Simulation summary

Compound	Theory	Remark	log10(k$_1$/s⁻¹), forward step, T = 200 °C	log10(k$_1$/s⁻¹), forward step, T = 300 °C	log10(k$_1$/s⁻¹), forward step, T = 400 °C	log₁₀(k_−1/s⁻¹), reverse step, per site with θ = 1 for each reacting adsorbate, T = 300 °C
CHC(O)O* → CC(O)O* + H* on Ir(100)	harmonic transition-state theory on rev-vdW-DF2	this method missed its lab check on barriers	3.5	5.2	6.5	5.5